Calculated properties

CsSc15Zr6B24Sb6N6 in P-62m / DFT (r2SCAN) / density 4.95 g/cm³ / energy above competing phases 69 meV/atom / cohesive energy 6.11 eV/atom / states at Fermi level 0.23 per eV per atom